With hybrid DFT (HSE06), we obtain for O vacancy close to the Si(001)/SiO₂ interface (5.3 Å into the a-SiO₂ from interface 1) (remark: one site in one model; shallow levels aren't counted) a most stable charge state over the full Si bandgap of 0.00 e. Calculations on the recoil ejection of Ti from the surface of pristine TiN(100) after an uptake of 11.2 O atoms nm⁻² (kick along the outward normal to Ti, 1 Ti-N and 4 Ti-O bonds to the surface, 0.42 Å below the highest atom, 0.71 nm² cell at 0 K) with r2SCAN molecular dynamics (remark: not checked against measurements; the free atom's calculated spin isn't the real one's; from the kinematics of one elastic head-on hit from behind, so not a sputtering threshold) yield an E_min for He ions to deliver the threshold recoil of 79.2 eV, an E_min for Ne ions to deliver the threshold recoil of 27.0 eV, an E_min for Ar ions to deliver the threshold recoil of 22.7 eV, an E_min for Kr ions to deliver the threshold recoil of 24.4 eV, an E_min for Xe ions to deliver the threshold recoil of 28.8 eV and an incident e⁻ energy at the onset of ejection by direct momentum transfer of 363 keV. With DFT (r2SCAN), we obtain for VAl3 [I4/mmm] (D022 structure, in tension along [100], other stresses relaxed) (remark: run without spin, though a magnetic state lies lower at the highest stress) a transverse strain perpendicular to the loading direction and to [010] at 1% tensile strain of -0.1 %, a transverse strain perpendicular to the loading direction and to [010] at 2.5% tensile strain of -0.2 %, a transverse strain perpendicular to the loading direction and to [010] at 5% tensile strain of -0.3 %, a transverse strain perpendicular to the loading direction and to [010] at 7.5% tensile strain of -0.3 %, a transverse strain perpendicular to the loading direction and to [010] at 10% tensile strain of -0.2 % and a transverse strain perpendicular to the loading direction and to [010] at 12.5% tensile strain of 0.2 %. Calculations on the reaction O-H* + O-La(OH)2* → (O)2La(OH)* + H2O (condensation; following O-H* + LaCp3 → O-La(C5H5)2* + CpH and then O-La(C5H5)2* + H2O → O-La(C5H5)(OH)* + CpH and then O-La(C5H5)(OH)* + H2O → O-La(OH)2* + CpH; the grafted La is bonded to one O and two OH of the surface) on hydroxylated hexagonal La2O3(0001), with 10.0 OH per nm² (1.20 nm² cell) with HSE06-D3(BJ)//r2SCAN+rVV10 (remark: not checked against measurements) yield an activation energy barrier (E_a) of 0.65 eV, an energy barrier of the reverse surface reaction, from adsorbed products of 0.00 eV and an overall barrier height, largest energy difference between any state and a later, higher one, counting desorption of 1.61 eV.